Task: estimate the PBEsol result for BaO6SrTiZr (No. 47).
Answer: bulk modulus B 171 GPa

Q: What does PET-MAD-S 1.6 (machine-learned potential) give for CGeRe2Y (No. 63)?
A: The bulk modulus B is 190 GPa.

Task: estimate the PBEsol result for Al4SbPAs2 (Pm).
Answer: bulk modulus B 70 GPa

Q: What does MACE-MPA-0 (machine-learned potential) give for CsRb5Au2Ge8 (Pmm2)?
A: The bulk modulus B is 18 GPa.

Q: What does PET-OMat-S (machine-learned potential) give for AlGa5P3Sb3 (No. 156)?
A: The bulk modulus B is 56 GPa.

Task: estimate the MACE-MPA-0+D3(BJ) (machine-learned potential) result for As5GaIn4 (No. 160).
Answer: bulk modulus B 58 GPa

Q: What does PBE give for YSc2AlN4 (P2/m)?
A: The bulk modulus B is 187 GPa.

Task: estimate the PBE+D3(BJ) result for AlB3Ga2N3P3 (No. 189).
Answer: bulk modulus B 81 GPa

Task: estimate the MACE-MPA-0 (machine-learned potential) result for AsK4PZn (No. 160).
Answer: bulk modulus B 15 GPa

Q: What does GFN1-xTB (tight binding) give for MoTaW12 (No. 2)?
A: The bulk modulus B is 292 GPa.

Task: estimate the MACE-MPA-0 (machine-learned potential) result for YTaMoW3 (R3m).
Answer: bulk modulus B 207 GPa

Q: What does r2SCAN give for C4TaW3 (No. 221)?
A: The bulk modulus B is 373 GPa.